Computed values

## 3C-SiC, tungsten replacing silicon (WSi), in its lowest form at each charge
DFT (r2SCAN) results
remark: not checked against measurements
relaxation volume (charge +2, Fermi level at the valence band top): 5.8 Å³
relaxation volume (charge +2, Fermi level at the conduction band bottom): 4.9 Å³
slope of the formation energy with tensile biaxial strain in the (001) plane (charge +2, Fermi level at the valence band top): -111 meV/%
slope of the formation energy with tensile strain under uniaxial stress along [110] (charge +2, Fermi level at the valence band top): -59 meV/%